Calculated properties

With r2SCAN+rVV10, we obtain for GeSi2N4 (R3m) a formation energy of -0.9 eV/atom.

With PET-OMAD-S (machine-learned potential), we obtain for monoclinic TiSn3S4Te3Se (No. 8) a formation energy of -0.5 eV/atom.